{"formula": "LaNiSb2", "sg": "P4/nmm, no. 129", "xc": "DFT (r2SCAN)", "computed E_gap [eV]": 0.00}
{"formula": "InSn", "sg": "P-1, no. 2", "xc": "hybrid DFT (HSE06)", "density of states within about 0.2 eV of the Fermi energy [states/eV per atom]": 0.434, "average electron speed at the Fermi level [10⁵ m/s]": 13.79}
{"formula": "BaInGa3", "sg": "I-4m2", "case": "+2% biaxial strain in the (001) plane", "xc": "r²SCAN-L", "volume per atom [Å³/atom]": 25.1}
{"formula": "LiHSe", "sg": "Cc", "case": "-0.8% uniaxial strain along [001]", "xc": "hybrid DFT (HSE06)", "a [Å]": 5.879, "cell length b [Å]": 5.883, "c-axis length [Å]": 6.345, "crystal density [g/cm3]": 2.635, "average distance from each atom to its closest neighbor [Å]": 1.846, "minimum first-shell distance around H [Å]": 1.467}